Ag1 Ca1 Cd1 Y1 (F-43m, cubic) / r2SCAN / average volume per atom 25.4 A^3/atom
Fr3CsPt2H4 (Amm2) / HSE06 (remark: without LO-TO splitting) / ω_max(Γ) 1957 cm^-1
Cu2Ga2STe3 (C2), +5.4% shear strain between [100] and [010] / r2SCAN / calculated minimum vertical band gap 0.676 eV
Ga4 N3 P1 (P3m1, trigonal) / PBEsol / lowest q = 0 optical phonon frequency ν_opt (minus sign if imaginary) 69.66 cm^-1
Co1 Ge1 Ti1 (P-62m, hexagonal), uniaxial strain ε = -1.2% along [11-20] / optB88-vdW / calculated energy band gap 0.00 eV
F2 Fe2 O1 Pb2 S2 (I4/mmm, tetragonal), under 6 GPa / r2SCAN (remark: doubtful: two programs disagree under PBEsol) / a 3.941 angstrom / minimum first-shell distance around Fe 1.971 angstrom / maximum first-shell bond length around iron 1.971 angstrom / volumetric strain -6.079 %
In1 Ni1 Sc1 Zn1 (F-43m, cubic) / MACE-MPA-0 (machine-learned potential) / ΔH_f -0.36 eV atom⁻¹
Cd1 Hg3 S5 Zn1 (R3m, rhombohedral) / r2SCAN (remark: without LO-TO splitting) / ω_max(Γ) 322 cm^-1
Cu3 Se3 Te1 V1 (R3m, rhombohedral) / PET-OMAD-S+D3(BJ) (machine-learned potential) / average volume per atom 20.3 A^3/atom
CaP3 (C2/m) / HSE06 / calculated energy band gap 0.96 eV
diamond cubic Sn, -1% (111) biaxial strain / r2SCAN / density of states N(E) averaged over approximately E_F ± 0.2 eV 0.029 states/eV per atom / strain energy 2.180 meV atom⁻¹ / average in-plane stress (σ_xx + σ_yy)/2 (tensile > 0) -0.992 GPa
Hf1 O8 Si1 Zr2 (P-42m, tetragonal) / HSE06 (remark: doubtful) / direction-averaged hole mass m_h (harmonic mean) 2.887 m_e
SrAg2Si2 (I4/mmm) / HSE06 (remark: doubtful: it includes the strain energy of another functional's geometry) / ΔH_f -0.27 eV atom⁻¹
Au3 Ru1 (Cmmm, orthorhombic) / r2SCAN / lowest q = 0 optical phonon frequency ν_opt (minus sign if imaginary) 37.96 cm^-1
Ag2 Ca1 Ge2 (I4/mmm, tetragonal) / TM / calculated energy band gap 0.00 eV
rock-salt CaO, -3% (111) biaxial strain, out-of-plane dimension fixed / HSE06 / calculated minimum vertical band gap 5.595 eV; vs measured: unstrained CaO (NaCl structure, Fm-3m): smallest direct gap 6.88 eV (2 K, at X)
Al2 Cu3 Ge1 (R-3m, rhombohedral) / r2SCAN / theoretical density 6.407 g cm⁻³ / mean distance to the closest neighbouring atom 2.545 angstrom / a 4.945 angstrom / lattice parameter c 11.65 angstrom / mean distance between the aluminum site and the 16 closest atoms 2.894 angstrom
Ga1 In3 S3 Te1 (Pm, monoclinic) / r2SCAN / minimum first-shell distance around Ga 2.327 angstrom / maximum first-shell bond length around gallium 2.702 angstrom
CuPF6 (Fm-3m) / LDA / average volume per atom 13.0 A^3/atom
TaWCSe2 (P3m1) / HSE06+D3(BJ) / ΔH_f -0.57 eV atom⁻¹
alpha-CaF2, uniaxial strain ε = +1.5% along [110] / r2SCAN / strain energy 0.953 meV atom⁻¹ / uniaxial stress (tension positive) 1.516 GPa
Mo1 S4 Ti1 (R3m, rhombohedral), uniaxial strain ε = -2.4% along [1-100] / r2SCAN+D3(BJ) / average volume per atom 18.1 A^3/atom
Ti2TaGe2Si4 (C222) / PBEsol+DMFT / calculated energy band gap 0.00 eV
Au2 Mo3 (I4/mmm, tetragonal), same cell size and shape as Ta3Au2 / optB86b-vdW / density of states N(E) averaged over approximately E_F ± 0.2 eV 0.755 states/eV per atom
Hf6 Ni1 Pt1 (Pm-3, cubic) / HSE06 / bulk modulus 135 GPa
Ag4 La1 (I4/mmm, tetragonal) / LDA (remark: doubtful: it includes the strain energy of another functional's geometry) / ΔH_f -0.13 eV atom⁻¹
Mg1 O2 Zn1 (P3m1, trigonal), uniaxial ε_[0001] = +4.5%, ε_⊥ = 0 / HSE06+BSE / real part of the complex refractive index at 589 nm with excitonic effects 2.005
Au1 Cs3 I2 (Immm, orthorhombic) / HSE06 / a 5.442 angstrom / lattice parameter b 7.729 angstrom / lattice parameter c 16.36 angstrom / theoretical density 4.100 g cm⁻³ / mean distance to the closest neighbouring atom 3.820 angstrom / mean separation ⟨d⟩ between iodine and its 6 closest neighbors 3.883 angstrom
LaNi2In (R-3m) / PBEsol / average volume per atom 19.4 A^3/atom
Br4 Ga1 Hg1 (P-1, triclinic) / HSE06+D3(BJ) / ΔH_f -0.99 eV atom⁻¹
RbLiCdO2 (P3m1) / MACE-MPA-0 (machine-learned potential) / average volume per atom 16.3 A^3/atom
Al1 Mo1 N2 Ti2 (Imm2, orthorhombic), under 12 GPa / r2SCAN+SOC / density of states N(E) averaged over approximately E_F ± 0.2 eV 0.608 states/eV per atom